We ran DFT (PBEsol) on the Cd2Se3Zn (10-10) surface (P31m) (18.8 Å slab) and found that its CBM depth below vacuum is 4.52 eV.

We ran DD-r2SCANH on Al2GaInP4 (Amm2) and found that its calculated largest energy gap near the Fermi level is 2.323 eV and its calculated gap between the highest occupied and lowest unoccupied levels is 2.323 eV.

We ran HSE06+D3(BJ) on the Hf(Ti) defect in 1T-titanium diselenide (P-3m1) (with 11.1% hafnium) and found that its density of electronic states g(E) within roughly 0.4 eV on either side of the Fermi level is 0.158 states/eV per atom.

We ran vdW-DF-cx on Sb substituting for P (site 1 of 2) in NaYP2O7 (P21) (1 in 8) (remark: doubtful: it includes the strain energy of another functional's geometry) and found that its substitution energy is 5.33 eV.

When Cu2GaIn3 (P-4m2) is calculated with DFT (LDA), the density of electronic states g(E) within roughly 0.4 eV on either side of the Fermi level is 0.322 states/eV per atom.

When a neutral P-on-In antisite (site 1 of 7) in In7P6As (P1) (28-atom cell) is calculated with DFT (PBEsol), the avg. 1NN radial relaxation around the defect (+ outward, − inward) is -0.136 Å and the largest displacement of a host atom is 0.179 Å.

When the neutral V(Ge) defect (next to 4 Si) in C2Ge3Si7 (Cm) (36-atom supercell, referenced to the pure elements) is calculated with MS0 (remark: doubtful: it includes the strain energy of another functional's geometry), the E_form is 2.70 eV.

We ran DFT (PBEsol) on IrRhV3 (Cmmm) and found that its volume is 13.3 A^3/atom.

We ran DFT (r2SCAN) on Mn2Pt6Ni (Fmmm) (remark: not the ground state) and found that its net magnetic moment μ is 1.12 Bohr magnetons per atom.

When the Ca3Ga3Ge2Rh (10-10) surface (P-62m) (5.9 Å slab) is calculated with hybrid DFT (HSE06) (remark: doubtful: it includes the strain energy of another functional's geometry), the surface energy is 1.06 J/m^2.

When the GeNi2SiTa2 (110) surface (Pmc2_1) (9.8 Å slab) is calculated with rev-vdW-DF2, the calculated bandgap is 0.00 eV.

When the Mn(Sn) defect in NaCl-type tin selenide (on 1 of 16 sublattice sites) is calculated with DFT (LDA), the net spin magnetization integrated over the cell is 4.998 μ_B and the maximum local spin moment is 4.182 μ_B.